| Formula | Space group | System | Functional | Remark | Three-axis average of the transverse orbital MR at a field-mean free path product of 100 T nm [%] | Three-axis average of the transverse orbital MR at a field-mean free path product of 1000 T nm [%] | Orbital LMR at B × MFP = 100 T nm (mean of three axes) [%] | Orbital LMR at B × MFP = 1000 T nm (mean of three axes) [%] |
|---|---|---|---|---|---|---|---|---|
| TaRhGe | Pnma | r2SCAN structure, axes b < a < c | PBEsol + Boltzmann transport with a constant mean free path | not checked against measurements | 3.2 | 120 | 1.2 | 21 |